{"formula": "amorphous InGaZnO4 (cooled at 270 K/ps)", "case": "O atom (bonded to 3 In and 1 Zn; 3.13 Å from the defect) at an O vacancy (charge 0; the missing O was bonded to 2 In and 2 Zn; nearest metals Zn at 1.5 Å, Zn at 1.9 Å, In at 1.9 Å, In at 2.4 Å and Ga at 3.5 Å)", "xc": "HSE06 on r²SCAN geometries", "remark": "such values missed their lab check; a learned potential made the glass", "C_Q(¹⁷O) [MHz]": -2.59}